[r²SCAN] Ca4Cd3HgGe4 (calcium cadmium mercury germanide) [I-42m]: DOS within ~0.4 eV of EF = 0.209 states/eV per atom, excess enthalpy over a mechanical mixture of P4/nmm CaHgGe and P4/nmm CaCdGe = -2.763 meV/atom
[PBEsol] intermetallic NbV4In [F-43m]: DOS within ~0.4 eV of EF = 1.231 states/eV per atom
[r²SCAN] Pd12Ag3Cu [P4/mmm], neutral Ag-on-Pd antisite (site 5 of 5), 32-atom cell: DOS within ~0.4 eV of EF = 0.851 states/eV per atom
[vdW-DF2] La2Pd3AgP4 [P-4m2], As substituting for P (site 3 of 3), 25% As: DOS within ~0.4 eV of EF = 0.433 states/eV per atom
[r²SCAN+D3(BJ)] Sb8Se3 [C2/m], S substituting for Se (3-fold site), 1 in 9: DOS within ~0.4 eV of EF = 0.148 states/eV per atom
[LDA] intermetallic PdCu19 [P4/mmm]: DOS within ~0.4 eV of EF = 0.304 states/eV per atom
[HSE06] La2PTe [R3m], neutral Te_{P} center, supercell of 28 atoms: DOS within ~0.4 eV of EF = 0.436 states/eV per atom
[r²SCAN] intermetallic SrMgAuAg [R3m]: DOS within ~0.4 eV of EF = 0.416 states/eV per atom